Simulation summary

| Crystal | Space group | Case | Method | Remark | Result |
|---|---|---|---|---|---|
| orthorhombic CuPtO₂ | Pmna | temperature: 300 | r2SCAN+U | without scattering by spins | lattice thermal conductivity along the most conductive direction at 300 K (BTE, r2SCAN+U) 56.60 W m-1 K-1; average lattice thermal conductivity of the isotopically pure crystal at 300 K (BTE, r2SCAN+U) 52.09 W m-1 K-1; κL along a at 300 K (BTE, r2SCAN+U) 56.60 W m-1 K-1; b-axis κL at 300 K from the phonon BTE with r2SCAN+U 41.83 W m-1 K-1; κph ∥ c (300 K, BTE, r2SCAN with Hubbard U) 54.48 W m-1 K-1 |
| monoclinic CsCoMn₂O₆ | C2/m | temperature: 300 | r2SCAN+U | without scattering by spins | lattice thermal conductivity along the most conductive direction at 300 K (BTE, r2SCAN+U) 42.75 W m-1 K-1; average lattice thermal conductivity of the isotopically pure crystal at 300 K (BTE, r2SCAN+U) 28.30 W m-1 K-1; κL along a at 300 K (BTE, r2SCAN+U) 42.75 W m-1 K-1; b-axis κL at 300 K from the phonon BTE with r2SCAN+U 40.47 W m-1 K-1; κph ∥ c (300 K, BTE, r2SCAN with Hubbard U) 4.22 W m-1 K-1 |
| rhombohedral Ni₂PtGeO₆ | R3 | temperature: 300 | r2SCAN+U | without scattering by spins | lattice thermal conductivity along the most conductive direction at 300 K (BTE, r2SCAN+U) 20.56 W m-1 K-1; average lattice thermal conductivity of the isotopically pure crystal at 300 K (BTE, r2SCAN+U) 20.74 W m-1 K-1; κL along a at 300 K (BTE, r2SCAN+U) 20.56 W m-1 K-1; b-axis κL at 300 K from the phonon BTE with r2SCAN+U 20.56 W m-1 K-1; κph ∥ c (300 K, BTE, r2SCAN with Hubbard U) 20.19 W m-1 K-1 |
| rhombohedral Mg₇NiO₈ | R3̄m | temperature: 300 | r2SCAN+U | without scattering by spins | lattice thermal conductivity along the most conductive direction at 300 K (BTE, r2SCAN+U) 30.22 W m-1 K-1; average lattice thermal conductivity of the isotopically pure crystal at 300 K (BTE, r2SCAN+U) 27.91 W m-1 K-1; κL along a at 300 K (BTE, r2SCAN+U) 30.22 W m-1 K-1; b-axis κL at 300 K from the phonon BTE with r2SCAN+U 30.22 W m-1 K-1; κph ∥ c (300 K, BTE, r2SCAN with Hubbard U) 16.39 W m-1 K-1 |
| orthorhombic ZnPt₃O₇ | Pmn2₁ | temperature: 300 | r2SCAN+U | - | lattice thermal conductivity along the most conductive direction at 300 K (BTE, r2SCAN+U) 60.00 W m-1 K-1; average lattice thermal conductivity of the isotopically pure crystal at 300 K (BTE, r2SCAN+U) 32.88 W m-1 K-1; relative weight of four-phonon processes in the scattering of heat-conducting phonons at 300 K (r2SCAN+U Boltzmann transport) 8.0 %; phonon mean free path at 50% cumulative lattice thermal conductivity at 300 K (BTE, r2SCAN+U) 91.8 nm; κL along a at 300 K (BTE, r2SCAN+U) 60.00 W m-1 K-1; b-axis κL at 300 K from the phonon BTE with r2SCAN+U 11.70 W m-1 K-1 |
| orthorhombic NaCuO₂ | Cmcm | temperature: 300 | r2SCAN+U | - | lattice thermal conductivity along the most conductive direction at 300 K (BTE, r2SCAN+U) 33.10 W m-1 K-1; average lattice thermal conductivity of the isotopically pure crystal at 300 K (BTE, r2SCAN+U) 15.03 W m-1 K-1; relative weight of four-phonon processes in the scattering of heat-conducting phonons at 300 K (r2SCAN+U Boltzmann transport) 13.8 %; phonon mean free path at 50% cumulative lattice thermal conductivity at 300 K (BTE, r2SCAN+U) 16.9 nm; κL along a at 300 K (BTE, r2SCAN+U) 33.10 W m-1 K-1; b-axis κL at 300 K from the phonon BTE with r2SCAN+U 5.01 W m-1 K-1 |
| tetragonal Fe₃O₂F₄ | P4₂/mnm | temperature: 300, grain: 50 | r2SCAN+U | without scattering by spins | lattice thermal conductivity along the most conductive direction at 300 K (BTE, r2SCAN+U) 9.23 W m-1 K-1; average lattice thermal conductivity of the isotopically pure crystal at 300 K (BTE, r2SCAN+U) 9.13 W m-1 K-1; κL along a at 300 K (BTE, r2SCAN+U) 9.23 W m-1 K-1; b-axis κL at 300 K from the phonon BTE with r2SCAN+U 9.23 W m-1 K-1; κph ∥ c (300 K, BTE, r2SCAN with Hubbard U) 8.80 W m-1 K-1 |
| cubic Cu₆SnO₈ | Fm3̄m | temperature: 300, grain: 50 | r2SCAN+U | without scattering by spins | lattice thermal conductivity along the most conductive direction at 300 K (BTE, r2SCAN+U) 12.66 W m-1 K-1; average lattice thermal conductivity of the isotopically pure crystal at 300 K (BTE, r2SCAN+U) 12.98 W m-1 K-1; κL along a at 300 K (BTE, r2SCAN+U) 12.66 W m-1 K-1; b-axis κL at 300 K from the phonon BTE with r2SCAN+U 12.66 W m-1 K-1; κph ∥ c (300 K, BTE, r2SCAN with Hubbard U) 12.66 W m-1 K-1 |
| tetragonal MgNiO₂ | P4/mmm | temperature: 300, grain: 20 | r2SCAN+U | without scattering by spins | lattice thermal conductivity along the most conductive direction at 300 K (BTE, r2SCAN+U) 46.79 W m-1 K-1; average lattice thermal conductivity of the isotopically pure crystal at 300 K (BTE, r2SCAN+U) 48.01 W m-1 K-1; κL along a at 300 K (BTE, r2SCAN+U) 46.79 W m-1 K-1; b-axis κL at 300 K from the phonon BTE with r2SCAN+U 46.79 W m-1 K-1; κph ∥ c (300 K, BTE, r2SCAN with Hubbard U) 42.57 W m-1 K-1 |
| trigonal Cu₂GaRhO₄ | P3̄m1 | temperature: 300 | r2SCAN+U | - | lattice thermal conductivity along the most conductive direction at 300 K (BTE, r2SCAN+U) 42.00 W m-1 K-1; average lattice thermal conductivity of the isotopically pure crystal at 300 K (BTE, r2SCAN+U) 35.22 W m-1 K-1; relative weight of four-phonon processes in the scattering of heat-conducting phonons at 300 K (r2SCAN+U Boltzmann transport) 12.6 %; phonon mean free path at 50% cumulative lattice thermal conductivity at 300 K (BTE, r2SCAN+U) 121.6 nm; κL along a at 300 K (BTE, r2SCAN+U) 30.91 W m-1 K-1; b-axis κL at 300 K from the phonon BTE with r2SCAN+U 30.91 W m-1 K-1 |
| rhombohedral MgTi(BO₃)₂ | R3̄ | temperature: 300 | r2SCAN+U | - | lattice thermal conductivity along the most conductive direction at 300 K (BTE, r2SCAN+U) 15.36 W m-1 K-1; average lattice thermal conductivity of the isotopically pure crystal at 300 K (BTE, r2SCAN+U) 14.01 W m-1 K-1; relative weight of four-phonon processes in the scattering of heat-conducting phonons at 300 K (r2SCAN+U Boltzmann transport) 4.6 %; phonon mean free path at 50% cumulative lattice thermal conductivity at 300 K (BTE, r2SCAN+U) 25.5 nm; κL along a at 300 K (BTE, r2SCAN+U) 15.36 W m-1 K-1; b-axis κL at 300 K from the phonon BTE with r2SCAN+U 15.36 W m-1 K-1 |
| LaMoO3 | Pnma | temperature: 300 | r2SCAN+U | without scattering by spins | lattice thermal conductivity along the most conductive direction at 300 K (BTE, r2SCAN+U) 5.72 W m-1 K-1; average lattice thermal conductivity of the isotopically pure crystal at 300 K (BTE, r2SCAN+U) 5.49 W m-1 K-1; κL along a at 300 K (BTE, r2SCAN+U) 5.72 W m-1 K-1; b-axis κL at 300 K from the phonon BTE with r2SCAN+U 5.45 W m-1 K-1; κph ∥ c (300 K, BTE, r2SCAN with Hubbard U) 5.14 W m-1 K-1 |